Calculated properties

Within HSE12s, the (11-20) CaAuAs surface (space group No. 187) (10.8 Å thick film) (remark: doubtful: it includes the strain energy of another functional's geometry) is found to have a surface formation energy of 0.8 J m⁻².
Within WC, the (110) Sc2IrPt surface (space group No. 123) (9.1 Å thick film) (remark: doubtful: it includes the strain energy of another functional's geometry) is found to have a surface formation energy of 1.6 J m⁻².
The (001) surface of Rh5Pt4 (space group I4/mmm) (5.8 Å film) was studied in PET-OMat-S (machine-learned potential), where its surface formation energy equals 2.2 J m⁻².
Within LDA, the (100) surface of AgIn (space group P21/m) (13.0 Å film) (remark: doubtful: it includes the strain energy of another functional's geometry) is found to have a surface formation energy of 0.8 J m⁻².
the (11-20) Ba3Ca surface (space group No. 187) (6.3 Å thick film) was studied in HSEsol (remark: doubtful: it includes the strain energy of another functional's geometry), where its surface formation energy equals 0.4 J m⁻².
the (010) FeCoSi surface (space group No. 62) (5.6 Å thick film) was studied in LDA (remark: doubtful: it includes the strain energy of another functional's geometry), where its surface formation energy equals 2.9 J m⁻².
the (100) Pd2NiF8 surface (space group No. 12) (13.4 Å thick film) was studied in SOGGA (remark: not the ground state; doubtful: it includes the strain energy of another functional's geometry), where its surface formation energy equals 0.9 J m⁻².
Within r2SCAN, the (100) In4GaP2As3 surface (space group No. 5) (9.3 Å thick film) is found to have a surface formation energy of 0.9 J m⁻².
Within vdW-DF3-opt1, the (100) TiNiSi2 surface (space group No. 129) (10.7 Å thick film) (remark: doubtful: it includes the strain energy of another functional's geometry) is found to have a surface formation energy of 2.3 J m⁻².
the (110) W8Mo surface (space group No. 139) (20.0 Å thick film) was studied in EAM (force field), where its surface formation energy equals 2.6 J m⁻².
Within HSE06, the (11-20) LaY4Se5 surface (space group No. 166) (8.1 Å thick film) (remark: doubtful: it includes the strain energy of another functional's geometry) is found to have a surface formation energy of 0.9 J m⁻².
the (100) LiYS2 surface (space group No. 141) (10.8 Å thick film) was studied in r2SCAN+rVV10, where its surface formation energy equals 0.6 J m⁻².